HSE06 with spin–orbit coupling gives BaNi$_{2}$S$_{4}$ [P2$_{1}$/m] an undoped Seebeck coefficient along the best-conducting direction at 900 K of -452 μV/K, a thermoelectric power of the undoped crystal along its second-best conducting axis at 900 K of -395 μV/K and an undoped Seebeck coefficient along the third-best conducting direction at 900 K of 139 μV/K.
r²SCAN predicts that Na$_{2}$S$_{4}$O$_{6}$·2H$_{2}$O [C2] has a root-mean-square displacement of Na along one axis at 298 K of 0.151 Å, a root-mean-square displacement of H along one axis at 298 K of 0.266 Å, a root-mean-square displacement of S along one axis at 298 K of 0.142 Å and a root-mean-square displacement of O along one axis at 298 K of 0.169 Å.